a-InGaZnO4, Ga atom (bonded to 4 O; 3.93 Å from the defect) at interstitial H (charge -1; as H on metal; nearest metals Ga at 1.7 Å, Zn at 1.7 Å, Ga at 3.0 Å, In at 3.3 Å and Ga at 3.4 Å) by LAK on r2SCAN geometries (remark: such values missed their lab check; a learned potential made the glass; the structure isn't a minimum in HSE06; usually not the lowest form at this charge) → nuclear quadrupole coupling constant C_Q of ⁷¹Ga 14.5 MHz